DFT results

We ran HSE06 ΔSCF on r2SCAN geometries on an O atom (neighbours Ga at 1.84 Å (which has 4 O), In at 2.13 Å (5 O), In at 2.23 Å (5 O); 2.42 Å from the defect) at interstitial H (charge -1; as H on metal; nearest metals In at 1.9 Å, In at 2.0 Å, In at 2.4 Å, Ga at 2.7 Å and Ga at 3.2 Å) in amorphous oxide of In and Ga in the atomic ratio 2:1 (remark: not checked against measurements; a learned potential made the glass; usually not the lowest form at this charge; without the cell's charged background, about 0.2 eV higher per unit of positive charge) and found that its O 1s chemical shift in binding energy, referenced to the average of all O sites in the defect-free film is -0.91 eV.
We ran harmonic transition-state theory on rev-vdW-DF2 on the reaction RhCl3* + H* → RhCl2* + HCl* on Si-terminated MnP-type RhSi(011) (axes b < a < c) (remark: this method missed its lab check on barriers; the saddle is only one stage's, and another may be higher; DFT didn't follow the whole path) and found that its 200 °C forward rate constant per site at unit coverages, log10(k/s⁻¹) is 5.6, its 300 °C forward rate constant per site at unit coverages, log10(k/s⁻¹) is 7.0, its 400 °C forward rate constant per site at unit coverages, log10(k/s⁻¹) is 8.0 and its lg(k_rev/s⁻¹) at 300 °C, site-normalised, unit coverages is 9.4.
When MoH2Cp2 adsorbed on Si-terminated hexagonal MoSi2(10-11) is calculated with detailed balance with unit sticking on r2SCAN+rVV10//rev-vdW-DF2 (remark: the same calculation in rev-vdW-DF2 missed its lab check on binding energies), the desorption rate constant at 200 °C, log10(k/s⁻¹) is 3.5, the desorption rate constant at 300 °C, log10(k/s⁻¹) is 5.9 and the desorption rate constant at 400 °C, log10(k/s⁻¹) is 7.5.
We ran r²SCAN on an O atom (bonded to 4 Zn; 3.72 Å from the defect) at an O vacancy holding one H (charge +1; as H on metal; the missing O was bonded to 1 In and 3 Zn; nearest metals Zn at 1.9 Å, In at 1.9 Å, Zn at 2.0 Å, Zn at 3.1 Å and Zn at 3.2 Å) in low-density a-InGaZnO4 model with ρ = 4.75 g·cm⁻³ (remark: such values missed their lab check; a learned potential made the glass) and found that its ¹⁷O NMR quadrupolar coupling parameter C_Q is -2.78 MHz and its EFG tensor asymmetry is 0.40.
We ran DD-RSH-CAM on an interstitial Ru atom in hawleyite (cadmium monosulfide) (remark: a lower state may be missing; less sure for a partly filled d or f shell; this method missed its lab check) and found that its transition level ε(3+/2+) measured from the VBM is 0.35 eV, its transition level ε(3+/2+) measured down from the CBM is 2.33 eV, its transition level ε(2+/+) measured from the VBM is 1.32 eV and its transition level ε(2+/+) measured down from the CBM is 1.36 eV.
We ran DD-PBE0 on an O vacancy filled by one H in amorphous Ga2O3 (24 sampled sites that can trap electrons, Fermi level at the conduction band minimum) (remark: a learned potential made the glass; not checked against measurements) and found that its fraction of sites with thermodynamically stable charge state -1 is 92 % and its fraction of sites with thermodynamically stable charge state +1 is 8 %.
When w-Al0.167Sc0.417Ga0.417N with a 180° domain wall on (10-10) (the zigzag inversion boundary IDB*, one random arrangement of 216 sites) is calculated with r2SCAN+rVV10, the a_single-domain is 3.330 angstrom and the c-axis length of the single-domain crystal is 5.107 angstrom.
When vanadium (V, which isn't a vacancy) on Ga's site in wurtzite GaN (P63mc) is calculated with G0W0@r2SCAN + r2SCAN relaxation energies (remark: less sure for a partly filled d or f shell; the host's gap may be too narrow; not converged with the cell's size; not checked against measurements), the transition level ε(2+/+) measured from the VBM is 1.43 eV.